Calculated properties

When Al$_2$PAs [R$\bar{3}$m] (+0.8% biaxial strain in the (0001) plane) is calculated with revTPSS, the volume is 17.2 Å³/atom.
We ran GGA-PBEsol on La2Zn2GeSn [P-6m2] and found that its volume is 23.9 Å³/atom.